At the PBE level, a neutral Pb vacancy (next to 4 C) in Pb4C3Ge (P-4m2) (32-atom cell, from the pure elements) (remark: doubtful: it includes the strain energy of another functional's geometry) shows an E_form of 3.39 eV. According to SevenNet-0 (machine-learned potential), PbSc2SnO6 (R3) has a formation energy from the elements of -2.46 eV/atom.